Simulation summary

With SCAN+rVV10, we obtain for Al substituting for Ge in BaZrGeO5 (space group C2/c) (1 in 4) a net spin magnetisation per cell of 1 μ_B and a largest local magnetic moment (spin contribution) of 0.579 μ_B.